crystal & symmetry & system & method & remark & result \\
\hline
RhAuPb$_4$ & I422, no. 97 & (100)-oriented surface, film thickness 13.9 Å & PBEsol & - & average DOS within approximately ±0.2 eV of the Fermi level 0.510 states/eV per atom \\
tetragonal rutile vanadium dioxide & - & (100)-oriented surface, film thickness 13.6 Å & LDA & - & average DOS within approximately ±0.2 eV of the Fermi level 0.709 states/eV per atom \\
rock-salt hafnium nitride & Fm$\bar{3}$m, no. 225 & (001)-oriented surface, film thickness 9.0 Å & PBE & - & average DOS within approximately ±0.2 eV of the Fermi level 0.430 states/eV per atom \\
B27 titanium monosilicide & - & (001)-oriented surface, film thickness 9.9 Å & PBE & - & average DOS within approximately ±0.2 eV of the Fermi level 0.822 states/eV per atom \\
CoCuAl$_2$ & P4/mmm, no. 123 & (110)-oriented surface, film thickness 8.0 Å & PW91 & - & average DOS within approximately ±0.2 eV of the Fermi level 0.512 states/eV per atom; DOS spin polarization near E$_F$ -6.43 %; largest atomic spin magnetic moment 0.269 μ_B \\
TiMoSi4 & F222 & - & PBE & - & average DOS within approximately ±0.2 eV of the Fermi level 0.362 states/eV per atom \\
Fe$_3$CoPdNi & Cm, no. 8 & (010)-oriented surface, film thickness 3.6 Å & r²SCAN & - & average DOS within approximately ±0.2 eV of the Fermi level 0.859 states/eV per atom; DOS spin polarization near E$_F$ -71.64 %; largest atomic spin magnetic moment 3.176 μ_B \\
TaNb$_2$C$_3$ & Immm, no. 71 & (010)-oriented surface, film thickness 9.0 Å & PBE & doubtful: the k-mesh, or the interpolation on it, may be too coarse & average DOS within approximately ±0.2 eV of the Fermi level 0.381 states/eV per atom \\